| crystal | symmetry | case | functional | remark | ω_max(Γ) [cm⁻¹] |
|---|---|---|---|---|---|
| Ta₂SiGe₃ | P3m1 | - | HSE06 | without LO-TO splitting | 407 |
| HfZrMoN₃ | P6₃mc | - | PET-OMat-S (machine-learned potential) | without LO-TO splitting | 612 |
| AlSb3Nb4O16 | P1 | - | HSE06 | doubtful: the cell isn't fully relaxed; without LO-TO splitting | 970 |
| Hg₂Ge₂P₃Sb | C2 | - | PBEsol | without LO-TO splitting | 357 |
| SrAuGe₃ | I4mm | - | HISS | doubtful: differences from other cells or methods may come from unequal k-meshes, smearings or other settings; without LO-TO splitting | 230 |
| In₂Al₅As₄Sb₃ | R3m | - | PET-MAD-S 1.6 (machine-learned potential) | without LO-TO splitting | 368 |
| Be₂ZnSe₃ | Cc | +2.4% biaxial strain in the (001) plane | r²SCAN | without LO-TO splitting | 513 |
| CdHg2Se3 | P3m1 | - | r²SCAN | without LO-TO splitting | 182 |